Computed values

Formula, Space group, System, Method, Result
orthorhombic ruthenium diboride, -, -0.5% (010) biaxial strain, HSE12, "near-Fermi-level density of states (DOS, window half-width ≈ 0.2 eV) 0.103 states/eV per atom"
AlB₄P₅, No. 160, -, TM, "near-Fermi-level density of states (DOS, window half-width ≈ 0.2 eV) 0.120 states/eV per atom"
ReMoS₃Te, No. 156, -, optPBE-vdW, "near-Fermi-level density of states (DOS, window half-width ≈ 0.2 eV) 0.407 states/eV per atom; isotropic shear modulus μ (Hill approximation) 26.76 GPa; Young's modulus (Voigt–Reuss–Hill average) 66.81 GPa; elastic constant C11 162.8 GPa; elastic constant C12 32.71 GPa; elastic constant C13 14.02 GPa"
MgNiCuSn, No. 216, -, r²SCAN, "near-Fermi-level density of states (DOS, window half-width ≈ 0.2 eV) 0.284 states/eV per atom; average Fermi velocity 9.204 10⁵ m/s; Drude plasma energy ħω_p averaged over directions 6.520 eV; orientationally averaged ρλ figure of merit 10.83 10⁻¹⁶ Ω m²"
ordered In₀.₅Ga₀.₅, No. 63, at the lattice parameters of InAl, LAK, "near-Fermi-level density of states (DOS, window half-width ≈ 0.2 eV) 0.363 states/eV per atom; average Fermi velocity 12.45 10⁵ m/s"
SnPb₃CGe₃, No. 156, -, WC, "near-Fermi-level density of states (DOS, window half-width ≈ 0.2 eV) 0.251 states/eV per atom"
YB₂ (yttrium diboride), No. 12, at the lattice parameters of YC₂, HSE, "near-Fermi-level density of states (DOS, window half-width ≈ 0.2 eV) 0.248 states/eV per atom"
Ti₂NiB₂, No. 65, -, HSE, "near-Fermi-level density of states (DOS, window half-width ≈ 0.2 eV) 0.460 states/eV per atom"
Cu3Au-type HfPt₃, -, -, GGA-PBEsol, "near-Fermi-level density of states (DOS, window half-width ≈ 0.2 eV) 0.065 states/eV per atom"
ZrPdSi₂, No. 166, -, GGA-PBEsol, "near-Fermi-level density of states (DOS, window half-width ≈ 0.2 eV) 0.251 states/eV per atom; average Fermi velocity 5.273 10⁵ m/s; isotropic shear modulus μ (Hill approximation) 57.03 GPa; Young's modulus (Voigt–Reuss–Hill average) 152.2 GPa; elastic constant C11 260.4 GPa; elastic constant C12 138.6 GPa"
CaCu4In, F-43m, -1.5% uniaxial strain along [001], r2SCAN+D3(BJ), "near-Fermi-level density of states (DOS, window half-width ≈ 0.2 eV) 0.441 states/eV per atom"
Zr₂AlN, No. 160, -, LAK, "near-Fermi-level density of states (DOS, window half-width ≈ 0.2 eV) 0.378 states/eV per atom; average Fermi velocity 4.880 10⁵ m/s"